Simulation summary

| crystal | space group | case | method | workfunction [eV] |
|---|---|---|---|---|
| yttrium platinum borocarbide | I4/mmm, no. 139 | (213) facet | DFT-r2SCAN | 3.98 |